## Sc2FePdC (P4/mmm, #123)
r2SCAN results
remark: metallic, and in good metals electrons carry most of the heat
bulk over shear modulus: 1.97
longitudinal sound speed: 6.07 km/s
transverse sound speed: 3.34 km/s
mean sound speed: 3.73 km/s
Debye temperature: 448 K
minimum lattice thermal conductivity: 1.2 W/(m K)

## Sc6Ru5Ge (Immm, #71)
r2SCAN results
interband ε2 (3 eV): 15
interband ε2 (5 eV): 12

## C4H6N2OS (P212121, #19)
r2SCAN+rVV10 results
electrons per atom (filled shells, N 2p): 3.6
band centre from the valence band top (filled shells, N 2p): -5.02 eV
electrons per atom (filled shells, S 3p): 2.7
band centre from the valence band top (filled shells, S 3p): -5.06 eV

## K4V2S7 (C2/m, #12)
r2SCAN+rVV10 results
mean electron mass: 3.00 m_e

## Sc7Ir2S2 (Imm2)
r2SCAN results
states at Fermi level with spin-orbit coupling: 0.50 per eV per atom
cohesive energy with spin-orbit coupling: 5.48 eV/atom

## C13H9F2NO (P-1, #2)
r2SCAN+rVV10 results
electron density of states mass: 11 m_e
effective density of conduction states at 300 K: 9.4e+20 per cm³
distance to the next conduction band: 0.00 eV
hole mass: 7.7 m_e
hole density of states mass: 6.5 m_e
effective density of valence states at 300 K: 4.2e+20 per cm³

## Cs2CuCmCl6 (Fm-3m, #225)
r2SCAN+rVV10 results
distance to the next valence band of its spin: 0.00 eV

## Fe3(BO3)F3 (P63/m, #176)
r2SCAN+U results
elastic constant (C11): 185 GPa
elastic constant (C12): 71.3 GPa
elastic constant (C13): 70.5 GPa
elastic constant (C33): 141 GPa
elastic constant (C44): 30.3 GPa

## Ta4SiC2 (Cmcm, #63)
r2SCAN results
elastic constant (C11): 416 GPa
elastic constant (C12): 195 GPa
elastic constant (C13): 183 GPa
elastic constant (C22): 354 GPa
elastic constant (C23): 222 GPa
elastic constant (C33): 420 GPa

## CaAg2MgF6 (P21/c, #14)
HSE06 results
calculated band gap: 4.29 eV

## La3MgO (Imm2, #44)
r2SCAN+rVV10 results
mean Bader charge (La): 0.79 e
mean Bader charge (Mg): -0.95 e
mean Bader charge (O): -1.42 e

## Ca2ZnSb (Amm2, #38)
r2SCAN+rVV10 results
shear modulus: 31.8 GPa
Young's modulus: 76.8 GPa
Poisson ratio: 0.21
density: 4.04 g/cm³
hydrostatic bulk modulus: 43.7 GPa
universal anisotropy index: 0.20

## RbLiAcCl5 (C2/c)
r2SCAN+rVV10 results
quadrupole coupling size (Li): 0.027 MHz
highest NQR line (Li): 0.015 MHz
field gradient Vzz (Ac): 12.3 ×10²¹ V/m²
field gradient's asymmetry (Ac): 0.56

## Y2Cu2In (Cmmm)
r2SCAN results
nearest neighbours (Cu–Cu): 2.49 Å
nearest neighbours (Cu–In): 2.82 Å
nearest neighbours (Y–Cu): 2.94 Å

## SrNi2Ga2 (Fddd)
r2SCAN results
colour CIELAB (L*): 76
colour CIELAB (a*): 5
colour CIELAB (b*): 3
colour CIELAB (C*): 6

## LaZn11Ga (C2/m, #12)
r2SCAN results
electrons per atom (filled shells, La 5d): 3.4
band centre from the Fermi level (filled shells, La 5d): -2.37 eV
electrons per atom (filled shells, La 4f): 0.2
band centre from the Fermi level (filled shells, La 4f): -1.82 eV
electrons per atom (filled shells, Zn 3d): 10
band centre from the Fermi level (filled shells, Zn 3d): -7.86 eV